Task: estimate the HSE06@PBE result for a (010) slab of Al2GaLi3O6 [#12] (4.3 Å thin film).
Answer: theoretical Eg^dir 4.104 eV

Task: estimate the r²SCAN result for a (110) slab of GeSiW [#107] (9.2 Å thin film) (remark: doubtful: it includes the strain energy of another functional's geometry).
Answer: surface formation energy 2.10 J m⁻²

Task: estimate the r²SCAN result for Ni5Pd3Si2Ge6 [Pm].
Answer: volume per atom 14.1 Å³ per atom

Q: What does LDA give for BiSbSe2Te [#160]?
A: The G_VRH is 28.63 GPa, the Hill-averaged Young's modulus is 71.42 GPa, the elastic constant C11 is 93.21 GPa, the elastic constant C12 is 27.84 GPa and the elastic constant C13 is 31.99 GPa.

Task: estimate the GGA-PBEsol result for Sr3HfTi2O9 [Cmmm].
Answer: theoretical widest gap in the density of states around EF 2.158 eV and theoretical energy of the lowest unoccupied state relative to the highest occupied state 2.158 eV

Q: What does GGA-PBE give for HfNb2O8Ti [#8]?
A: The formation energy from the elements is -2.91 eV per atom.

Task: estimate the PBE+D4 result for Al4C2Si [R-3m].
Answer: density of states within about 0.2 eV of the Fermi energy 0.234 states/eV per atom

Q: What does PET-OMat-S (machine-learned potential) give for a neutral Co-on-vanadium antisite defect in CoSbV [#216] (24-atom cell, chemical potentials of the pure elements)?
A: The formation energy E_f is 0.74 eV.

Q: What does GGA-PBE give for N4NbTaZr2 [#187]?
A: The density of states within about 0.4 eV of the Fermi energy is 0.381 states/eV per atom.

Task: estimate the GGA-PBE result for HgKNiO4Rb3 [#38].
Answer: incompressibility 24 GPa

Task: estimate the rSCAN result for a neutral vacancy on the Ti sublattice in GeSiTi2Y2 [#99] (24-atom cell, chemical potentials of the pure elements) (remark: doubtful: it includes the strain energy of another functional's geometry).
Answer: formation energy E_f 2.33 eV

Q: What does r2SCAN+D3(BJ) give for a (0001) slab of Ga2Li3 [#166] (18.4 Å thin film)?
A: The density of states within about 0.2 eV of the Fermi energy is 0.328 states/eV per atom.